DFT results

LAK on r²SCAN geometries run on amorphous In-Ga-Zn oxide (In:Ga:Zn = 1:1:2), O atom (bonded to 2 Ga and 1 Zn; 3.29 Å from the defect) at an O vacancy (charge 0; the missing O was bonded to 1 In, 1 Ga and 2 Zn; nearest metals Ga at 1.6 Å, In at 1.6 Å, Zn at 2.7 Å, Zn at 2.9 Å and Ga at 3.1 Å) (remark: such values missed their lab check; a learned potential made the glass) finished: ¹⁷O C_Q = 4.72 MHz
DFT (r2SCAN) run on amorphous Ga-Zn oxide (Ga:Zn = 5:1), O atom (bonded to 2 Ga and 1 Zn; 3.39 Å from the defect) at an O vacancy holding one H (charge +1; as H on metal; the missing O was bonded to 2 Ga and 1 Zn; nearest metals Ga at 1.8 Å, Ga at 2.2 Å, Zn at 2.4 Å, Ga at 2.9 Å and Ga at 3.1 Å) (remark: such values missed their lab check; a learned potential made the glass) finished: ¹⁷O C_Q = 5.87 MHz, asymmetry parameter of the nuclear quadrupole interaction = 0.26